Pd₃CoPtNi₇ (space group Pmm2, No. 25); PET-OMat-S (machine-learned potential) (remark: without LO-TO splitting); highest phonon wavenumber at q = 0 (without LO–TO splitting) 252 cm-1
La₂ScAlO₆ (space group R-3, No. 148); r2SCAN; absorption edge at α = 10 μm⁻¹ 5.186 eV; optical reflectance for 589 nm light 13.75 %; RI at 589 nm 2.178; optical extinction coefficient at a wavelength of 589 nm 0.000; RI at 193 nm 2.467; optical extinction coefficient at a wavelength of 193 nm 0.972
Zr₃Ni₄Ge₄ (space group Immm, No. 71); PET-OMat-S (machine-learned potential); compression modulus 150 GPa
NaLiCuF₆ (space group P-31c, No. 163); OFR2; theoretical bandgap 0.00 eV